Computed values

[r2SCAN] CuAu5 (P-62m, #189), Zn_Au (next to 9 Au and 3 Cu), site fraction 1/30: unit-cell edge length a = 4.953 Å, c-axis lattice parameter = 4.693 Å, ⟨dNN⟩ (dopant site, 12-fold coordination) = 2.824 Å, relative variation of the volume per atom = -0.663 %
[N12] Ga3FeLa3Ge2(10-10) surface (P-62m, #189), film thickness 12.3 Å: WF = 2.53 eV
[BEEF-vdW] ZnTaTi2(110) surface (P4/mmm, #123), film thickness 9.1 Å (remark: doubtful: the cells may differ in a second way, such as a distortion that only some of them made, so their differences needn't come from the stated change): WF = 4.44 eV
[LDA] GaBNP (C2/m, #12), atomically thin sheet, thickness of 2 layers: electron affinity (EA) = 4.36 eV
[DD-PBE0] Al2SSe2 (I41md), Cl substituting for S, 1 in 6: computed occupied-unoccupied gap = 0.000 eV
[HSE06] Ga3InPAs3 (R3m, #160): computed maximum bandgap in the neighbourhood of the Fermi energy = 0.878 eV, computed occupied-unoccupied gap = 0.878 eV
[r2SCAN+SOC] PdMg2(101) surface (I4/mcm, #140), film thickness 6.3 Å: WF = 3.86 eV
[r2SCAN+D3(BJ)-ATM] Al5NAs4 (Cm, #8), V_Al (q = 0) (site 1 of 5), 30 atoms per supercell, pure elements as reference: defect formation enthalpy ΔHf = 4.12 eV
[HISS] Sn3Nb4(101) surface (I4/mmm, #139), film thickness 7.0 Å: DOS near EF (about ±0.2 eV) = 0.421 states/eV per atom
[LDA] PbAt2 (R-3m, #166), atomically thin sheet, 1 monolayer: electron affinity (EA) = 4.24 eV
[optB88-vdW] Rh2Ti2Y (I4/mmm, #139), Ti_Rh (q = 0), 25 atoms per supercell, pure elements as reference (remark: doubtful: it includes the strain energy of another functional's geometry): defect formation enthalpy ΔHf = 2.60 eV
[rSCAN] InSc6N7 (R-3, #148), V_Sc (q = 0), 28 atoms per supercell, pure elements as reference (remark: doubtful: it includes the strain energy of another functional's geometry): defect formation enthalpy ΔHf = 9.98 eV
[r2SCAN-L] Sc3Se2S2 (C2/m), (110) surface, 7.0 Å film: WF = 3.93 eV
[HISS] FePd6Zn5 (C2/m): DOS near EF (about ±0.4 eV) = 0.185 states/eV per atom, spin polarization around the Fermi energy = -1.49 %, highest spin moment of any atom = 3.635 μB
[LDA] CuPt3Sc2Si4 (P-4m2, #115), Ag_Pt (12-fold site), site fraction 1/12: DOS near EF (about ±0.4 eV) = 0.436 states/eV per atom
[HSE06] Ga2ZnMgSr (I-4m2, #119), Cd_Ga, site fraction 1/10: DOS near EF (about ±0.4 eV) = 0.382 states/eV per atom
[HSE06] AlSc4YN6 (Pm, #6), Al_Sc (q = 0) (site 2 of 4), 24 atoms per supercell, pure elements as reference (remark: doubtful: it includes the strain energy of another functional's geometry): defect formation enthalpy ΔHf = 2.21 eV
[r2SCAN] PbSe (P63/mmc, #194): computed VBM–CBM gap = 0.29 eV [lab value: PbSe (cubic, Fm-3m): band gap 0.28 eV (298 K)]
[r2SCAN] RuO2 (C2/m), (100) surface, 20.7 Å film: surface energy σ = 1.27 J m-2
[rVV10] Zr4S2Se5Te (P3m1, #156), Br_Te, site fraction 1/4: DOS near EF (about ±0.4 eV) = 0.272 states/eV per atom
[HSE03] HgZnO2 (R-3m), (10-10) surface, 5.5 Å film: computed lowest direct bandgap = 0.908 eV
[optPBE-vdW] Sn2SiGe3 (I-4m2, #119): DOS near EF (about ±0.4 eV) = 0.060 states/eV per atom
[PBEsol+DMFT] Mo2P (I4/mcm): largest persistent d-electron local moment in the paramagnet = 0.125 μB, maximum short-time (τ = 0) d-shell moment = 1.758 μB, quasiparticle mass enhancement 1/Z = 1.126
[HISS] BaCaCuO3 (P-1): DOS near EF (about ±0.4 eV) = 0.083 states/eV per atom